First-principles data

RPBE on r2SCAN+rVV10 geometries run on a shorted capacitor of wurtzite Al0.67Sc0.33N (0001) on Mo(110) and under Al(111), 8 cation planes thick, ordered alloy with zigzag chains of the rarer cation, bcc Mo and fcc Al strained to fit the film, abrupt single-domain model, polarized toward the top interface (remark: not checked against measurements) finished: out-of-plane electric field in the film (negative when opposite to the polarization) = 0.4 MV/cm